Formula  System  Method  Remark  Result
amorphous In-Ga oxide (In:Ga = 1:2)  O atom (of a hydroxyl; neighbours Ga at 1.86 Å (which has 5 O), In at 2.28 Å (5 O); H at 0.973 Å; 0.97 Å from the defect) at interstitial H (charge +1; as a hydroxyl; nearest metals Ga at 2.5 Å, In at 2.9 Å, In at 2.9 Å, Ga at 3.0 Å and Ga at 3.2 Å)  r2SCAN ΔSCF  a learned potential made the glass; the structure isn't a minimum in HSE06; without the cell's charged background, about 0.2 eV higher per unit of positive charge  O 1s BE shift vs. mean O BE of the defect-free film 1.41 eV
a-In–Ga–Zn–O with cation ratio In:Ga:Zn = 3:1:1  O atom (of a hydroxyl; neighbours Zn at 2.10 Å (which has 5 O), In at 2.21 Å (4 O), In at 2.30 Å (6 O); H at 0.968 Å; 0.97 Å from the defect) at interstitial H (charge -1; as a hydroxyl; nearest metals Zn at 2.4 Å, Zn at 2.7 Å, In at 2.7 Å, In at 2.9 Å and In at 2.9 Å)  r2SCAN ΔSCF  a learned potential made the glass; metals trap two of the electrons, and in HSE06 such forms are almost never as stable as charge +1; includes a lasting rearrangement of the glass; without the cell's charged background, about 0.2 eV higher per unit of positive charge  O 1s BE shift vs. mean O BE of the defect-free film 1.71 eV
amorphous In-Ga-Zn oxide (In:Ga:Zn = 1:2:1)  O atom (neighbours Ga at 1.85 Å (which has 4 O), Zn at 1.92 Å (4 O), In at 2.06 Å (4 O); 3.04 Å from the defect) at an O vacancy holding one H (charge +1; as H on metal; the missing O was bonded to 1 In, 1 Ga and 1 Zn; nearest metals Zn at 2.0 Å, Ga at 2.0 Å, In at 2.9 Å, Ga at 3.1 Å and Ga at 3.2 Å)  LAK ΔSCF on r2SCAN geometries  not checked against measurements; a learned potential made the glass; without the cell's charged background, about 0.2 eV higher per unit of positive charge  O 1s BE shift vs. mean O BE of the defect-free film 0.62 eV
amorphous HfO2 between Ti3AlC(001) electrodes  O atom (bonded to 1 Ti at 2.01 Å and 2 Hf at 2.02 to 2.16 Å; 2.8 Å from the defect's centre; 2.2 Å into the amorphous HfO2 from the electrode's outer plane) at C on O's site (0.4 Å outside the electrode's outer plane) in a stack  LAK ΔSCF on r2SCAN geometries  atoms' shifts narrowly missed their lab check; one small model of the interface; includes a wider rearrangement of the stack; atoms move off their sites; the stack's own moments are left out  O 1s core-level shift (CLS) referenced to the same atom in the defect-free cell -0.44 eV
hydroxyl-terminated hexagonal La2O3(0001) with a surface OH density of 10.0 nm⁻²  surface O atom (bonded to H and 2 La, and to Al of the adsorbate; donating an H bond to O; 0.1 Å above the adsorbate-free surface's top heavy atom) beside the adsorbed product of the step O-AlMe(OiPr)* + H2O → O-Al(OH)(OiPr)* + CH4 (earlier: AlMe2(OiPr) monomer binds at O-H and loses Me as CH4), surface concentration Γ = 0.83 nm⁻²  HSE06 ΔSCF on r2SCAN+rVV10 geometries  its lab check passed, but had no case like this; one of several forms of this termination; the surface is metastable, as it has a lower form; the substrate's O line converged slowly; the product may have lower forms; a little less sure, as it converged slowly  O 1s core-level shift with respect to the substrate line 3.26 eV
a-HfO2/a-SiO2 stack  O atom (bonded to 1 Si at 1.59 Å and 1 Hf at 2.08 Å with an angle of 131°; 2.5 Å from the defect's centre; 0.5 Å into the amorphous SiO2 from the interface) at interstitial H (charge -1; 0.4 Å into the amorphous SiO2 from the interface) in a stack  HSE06 ΔSCF  atoms' shifts narrowly missed their lab check; one small model of the interface; includes a wider rearrangement of the stack  O 1s core-level shift (CLS) referenced to the same atom in the defect-free cell -0.15 eV
amorphous In2O3  O atom (of a hydroxyl; neighbours In at 2.21 Å (which has 5 O), In at 2.30 Å (5 O), In at 2.37 Å (6 O); H at 0.988 Å; 0.99 Å from the defect) at interstitial H (charge -1; as a hydroxyl; nearest metals In at 2.3 Å, In at 2.6 Å, In at 2.7 Å, In at 2.9 Å and In at 3.0 Å)  LAK ΔSCF on r2SCAN geometries  a learned potential made the glass; metals trap two of the electrons, and in HSE06 such forms are almost never as stable as charge +1; includes a lasting rearrangement of the glass; without the cell's charged background, about 0.2 eV higher per unit of positive charge  O 1s BE shift vs. mean O BE of the defect-free film 1.42 eV
HfO2-covered Si(001)  O atom (bonded to 2 Hf at 1.94 to 1.97 Å with an angle of 136°; 2.4 Å from the defect's centre; 7.0 Å into the amorphous HfO2 from the interface) at an O vacancy (charge 0; 5.3 Å into the amorphous HfO2 from the interface) in a stack  r2SCAN ΔSCF on HSE06 geometries  atoms' shifts narrowly missed their lab check; one small model of the interface  O 1s core-level shift (CLS) referenced to the same atom in the defect-free cell -0.20 eV